With HSE06 ΔSCF on r2SCAN+rVV10 geometries, we obtain for a surface Hf atom (bonded to 3 O, 4 F and H; 2.2 Å below the adsorbate-free surface's top heavy atom) beside intact adsorbed Si2H6 on monoclinic HfO2(-111) fluorinated to 18.3 F atoms/nm² (coverage 0.76 per nm²) (remark: its lab check passed, but had no case like this; the surface is metastable, as it has a lower form; less sure, as electrons probably drifted into a level that the hole pulls down; less sure for a transition metal in a compound) a Hf 4f7/2 BE shift from the substrate signal of 0.97 eV.